Computed values

Compound & Case & Theory & Remark & Result \\
\hline
the aqueous oxidation of the Ge-Ge bond of Ge(OGeH3)(GeH3)2-GeH3 (a cluster model of germanium under its native oxide) by HO2⁻ & 3 further explicit waters, etchant at 1 mol/L, multistep oxidation & ωB97M-V/C-PCM//B3LYP-D4 & this method missed its lab check; ωB97M-V's barriers for Ge and SiGe are far above those from measured etch rates & ΔG‡(25 °C, largest rise from reactants or any earlier minimum) 70.9 kJ/mol; log10 of the per-bond transition state theory rate in s⁻¹ at 25 °C in 1 M etchant 0.4 \\
wet-etch step in which HF in water breaks the Si-O bond of the SiO$_{2}$ cluster model Si(OH)$_{3}$-OSi(OH)$_{3}$ & 2 additional explicit water molecules, 1 M etchant, associative pathway, not the lowest path found & DLPNO-CCSD(T)/CBS//B3LYP-D4 plus ωB97M-V/SMD solvation & this method missed its lab check & ΔG‡(25 °C, largest rise from reactants or any earlier minimum) 82.4 kJ/mol \\
the aqueous cleavage of the Si-H bond of SiF3-H by NH2O⁻ & 3 further explicit waters, etchant at 1 mol/L, associative path & ωB97M-V/SMD//B3LYP-D4 & this method missed its lab check & Gibbs energy of activation at 25 °C taken as the largest increase from the reactants or any preceding minimum on or off the reaction path 49.8 kJ/mol; log10 of the per-bond transition state theory rate in s⁻¹ at 25 °C in 1 M etchant 4.1 \\
the aqueous cleavage of the Si-C bond of SiF3-CF3 (a cluster model of a low-k film, as made or after a plasma) by F⁻ & 3 further explicit waters, etchant at 1 mol/L, associative path & LC-ωPBE-D3(BJ)/SMD//B3LYP-D4 & this method missed its lab check & ΔG‡(25 °C, largest rise from reactants or any earlier minimum) 123.3 kJ/mol; log10 of the per-bond transition state theory rate in s⁻¹ at 25 °C in 1 M etchant -8.8 \\
the aqueous cleavage of the Si-Si bond of SiF3-SiH3 (a cluster model of silicon) by HF2⁻ with NH4⁺ & 3 further explicit waters, etchant at 1 mol/L, its parts already together, associative path & r²SCAN-D4/SMD//B3LYP-D4 & this method missed its lab check & ΔG‡(25 °C, largest rise from reactants or any earlier minimum) 52.8 kJ/mol; log10 of the Eyring rate constant per bond (s⁻¹) at 25 °C and 1 M preassociated etchant 3.5 \\
reaction in which OH⁻, accompanied by N(CH$_{3}$)$_{4}$⁺, splits the Si–N bond of the silicon nitride model fragment Si(NH$_{2}$)F$_{2}$-N(SiH$_{3}$)$_{2}$ in an aqueous medium & associative route in 1 M pre-associated etchant with 3 extra explicit solvent waters, an alternative to the lowest-lying route located & ωB97M-V/SMD//B3LYP-D4 & this method missed its lab check; ωB97M-V's Si-N barriers are far below those from measured etch rates & ΔG‡(25 °C, largest rise from reactants or any earlier minimum) 65.1 kJ/mol \\
the aqueous cleavage of the Si-O bond of Si(OH)3-OSiH3 (a cluster model of SiO2) by H3PO4 & 1 further explicit water, etchant at 1 mol/L, associative path & r²SCAN-D4/SMD//B3LYP-D4 & this method missed its lab check & ΔG‡(25 °C, largest rise from reactants or any earlier minimum) 65.1 kJ/mol; log10 of the per-bond transition state theory rate in s⁻¹ at 25 °C in 1 M etchant 1.4 \\
HF$_{2}$⁻-mediated aqueous-phase cleavage of the Si-O bond at Si(OH)$_{2}$-O in the ring Si(OH)$_{2}$O(SiH$_{2}$O)$_{4}$, standing for SiO$_{2}$ & plus 3 explicit H2O, etchant conc. 1 M, proceeding associatively & r²SCAN-D4/SMD//B3LYP-D4 & this method missed its lab check; rough, as its top isn't a saddle & ΔG‡(25 °C, largest rise from reactants or any earlier minimum) 40.1 kJ/mol; log10 of the per-bond transition state theory rate in s⁻¹ at 25 °C in 1 M etchant 5.8 \\
the aqueous cleavage of the Ti-N bond of Ti(OH)3-NHTi(OH)3 (a cluster model of the oxidised surface of a nitride of Ti) by H2PO4⁻ & 3 further explicit waters, etchant at 1 mol/L, an alternative to the lowest path found, a path on which the metal first binds the new group & PBE0-D3(BJ)/SMD//B3LYP-D4 & this method missed its lab check; the metal has fewer neighbors than in many solids, so may react far more easily than its film; the metal may hold too few waters; ωB97M-V's barriers on metals are below measured ones; forms with a further bridge, which can be much lower, were left out & ΔG‡(25 °C, largest rise from reactants or any earlier minimum) 32.1 kJ/mol \\
the aqueous oxidation of the Si-Si bond of Si(SiH3)(OH)2-SiH3 (a cluster model of silicon) by H2O2 & no further explicit waters, etchant at 1 mol/L, one-step oxidation & LC-ωPBE-D3(BJ)/SMD//B3LYP-D4 & this method missed its lab check & ΔG‡(25 °C, largest rise from reactants or any earlier minimum) 162.7 kJ/mol; log10 of the per-bond transition state theory rate in s⁻¹ at 25 °C in 1 M etchant -15.7 \\
aqueous-phase Si–N bond breaking by HF in silicon nitride modeled by the Si(NH$_{2}$)$_{2}$(OH)-NHSiH$_{3}$ cluster & 2 additional explicit water molecules, 1 M etchant, associative pathway, not the lowest path found & ωB97M-V/C-PCM//B3LYP-D4 & this method missed its lab check; ωB97M-V's Si-N barriers are far below those from measured etch rates & ΔG‡(25 °C, largest rise from reactants or any earlier minimum) 73.4 kJ/mol \\
the aqueous cleavage of the Si-O bond of Si(CH3)2(OH)-OSi(OH)3 (a cluster model of a low-k organosilicate) by water (helped by NH3) & 3 further explicit waters, etchant at 1 mol/L, associative path & LC-ωPBE-D3(BJ)/SMD//B3LYP-D4 & this method missed its lab check & ΔG‡(25 °C, largest rise from reactants or any earlier minimum) 90.8 kJ/mol; log10 of the per-bond transition state theory rate in s⁻¹ at 25 °C in 1 M etchant -3.1 \\